Simulation summary

r2SCANh gives CaZnOS (R3m) a formation enthalpy of -2.03 eV/atom.
r²SCAN gives Fe7Be2 (R-3) a formation enthalpy of 0.01 eV/atom.
PBE predicts that LaScAs (I4/mmm) has a formation enthalpy of -1.03 eV/atom.
r2SCAN+rVV10 predicts that Cl6Cs2CuIn (P4/mmm, No. 123) has a formation enthalpy of -1.69 eV/atom.
r2SCAN+rVV10 gives Cs2F6NaSb (P4/nmm, No. 129) a formation enthalpy of -2.86 eV/atom.
PBE predicts that SSm (Fm-3m, No. 225) has a formation enthalpy of -2.03 eV/atom. When SSm (Fm-3m) is measured, the formation enthalpy is -431 kJ/mol (cubic, 298 K).
r²SCAN gives BaBi2Cd (I4/mmm, No. 139) a formation enthalpy of -0.66 eV/atom.
BEEF-vdW gives LiBO2 (I-42d) a formation enthalpy of -2.38 eV/atom. As measured, LiBO2 (P21/c) has a formation enthalpy of -1032.2 kJ/mol (298.15 K).
r2SCAN+rVV10 gives WTeSe (P63mc) a formation enthalpy of -0.32 eV/atom.
r2SCAN+U predicts that Fr2BeVF6 (Pmc21) has a formation enthalpy of -3.15 eV/atom.
PBE predicts that BaSi2 (P4332, No. 212) has a formation enthalpy of -0.37 eV/atom. Experiment gives BaSi2 (Pnma) a formation enthalpy of -36.6 kcal/mol (298 K).
r²SCAN predicts that F6NpSr (P21/m, No. 11) has a formation enthalpy of -4.13 eV/atom.
HSE06 gives AuLu3O6Rb2 (R-3m, No. 166) a formation enthalpy of -2.59 eV/atom.
r²SCAN gives B2SSe (R-3m, No. 166) a formation enthalpy of -0.32 eV/atom.
PBE predicts that PrSi2 (I41/amd, No. 141) has a formation enthalpy of -0.59 eV/atom. In experiments on PrSi2 (phase not stated), the formation enthalpy is -184.5 kJ/mol, or -0.6374 eV/atom.
r2SCAN+rVV10 gives AgC2K (P4/mmm, No. 123) a formation enthalpy of 0.36 eV/atom.
r²SCAN gives CdP2 (Pna21, No. 33) a formation enthalpy of -0.20 eV/atom.
HSE06+D3 gives KS2Sb (Pna21, No. 33) a formation enthalpy of -0.81 eV/atom.
r²SCAN predicts that CPV3 (Cmcm, No. 63) has a formation enthalpy of -0.79 eV/atom.
r²SCAN predicts that FeIK2O6 (P-3m1, No. 164) has a formation enthalpy of -1.20 eV/atom.
r²SCAN predicts that RaBaHf2O6 (Fm-3m) has a formation enthalpy of -3.61 eV/atom.
r²SCAN gives LiNaO (P4/nmm, No. 129) a formation enthalpy of -1.66 eV/atom.
r²SCAN predicts that BaPd2Si2 (I4/mmm, No. 139) has a formation enthalpy of -0.68 eV/atom.
r²SCAN gives BaK2O4 (C2/m, No. 12) a formation enthalpy of -1.55 eV/atom.
r²SCAN gives IrPSb (P213, No. 198) a formation enthalpy of -0.42 eV/atom.
r2SCAN+rVV10 predicts that Cl6KNi2Tl (Fm-3m, No. 225) has a formation enthalpy of -1.36 eV/atom.
r2SCAN+rVV10 predicts that LaSb2Zn (P4/nmm, No. 129) has a formation enthalpy of -0.77 eV/atom.
r2SCAN+rVV10 gives BeO8Re2 (P-3m1, No. 164) a formation enthalpy of -1.86 eV/atom.
rev-vdW-DF2 predicts that Se3Th (P21/m, No. 11) has a formation enthalpy of -1.36 eV/atom.
PBE predicts that Tl3Tm (Pm-3m, No. 221) has a formation enthalpy of -0.16 eV/atom.
HSE06 gives As4Be4CdMg (P-3m1, No. 164) a formation enthalpy of -0.28 eV/atom.
r²SCAN predicts that Ce2Pt4RhSi3 (P4/nmm, No. 129) has a formation enthalpy of -1.17 eV/atom.